Formula	System	Functional	Remark	Log10 of the rate of crossing the barrier in s⁻¹ (from the gas at 1 Torr, per free site, 25 °C)	Log10 of the rate of crossing the barrier in s⁻¹ (from the gas at 1 Torr, per free site, 250 °C)	Log10 of the rate of crossing the barrier in s⁻¹ (from the gas at 1 Torr, per free site, 600 °C)	Log10 of the rate constant of crossing the barrier in s⁻¹ (from the adsorbed state, 25 °C)	Log10 of the rate constant of crossing the barrier in s⁻¹ (from the adsorbed state, 250 °C)	Log10 of the rate constant of crossing the barrier in s⁻¹ (from the adsorbed state, 600 °C)
Si(100)-(2×1) passivated with one F per dimer atom (two per dimer)	etch step (*Ge)2(*SiF)SiF + HF(g) → (*Ge)2SiF2 + *SiHF (HF breaking the Si-Si dimer bond; Ge in place of two of the site's Si neighbours), in-plane supercell area: 1.18 nm2	transition-state theory on ωB97M-V//r²SCAN+rVV10	r2SCAN+rVV10 missed its lab check on barriers	-18.3	-9.1	-4.1	-13.4	-2.3	3.6